an anatase TiO$_2$/GeO$_2$ (001) superlattice (2 and 1 cation planes in turn, stress-free) was studied in DFT (LDA) (remark: not checked against measurements), where its energy relative to 0.667 anatase TiO2 + 0.333 rutile GeO2 equals 124.6 meV per formula unit.